Simulation summary

trigonal MnFe$_6$Ge$_2$(10$\bar{1}$0) slab (space group P$\bar{3}$m1, trigonal) by r²SCAN → surface energy γ 2.00 J m⁻²
GeNb2Te4 (space group P-1) by r²SCAN+rVV10 → volume per atom 26.4 Å³ per atom